First-principles data

* gas-phase ligand exchange between InH2(CH3) and BH3 to form InH3 and BH2CH3: ωB97X-D3(BJ) In-H distance (new bond, first product) 1.72 Å, Mayer's bond order for the new indium-hydrogen bond in the first-listed product 0.96, first product's Hirshfeld charge on indium 0.45 e, newly formed B–C bond distance in product 2 1.56 Å, Mayer bond order between the newly bonded B and C atoms in the second product 1.16, B Hirshfeld charge (product 2) 0.18 e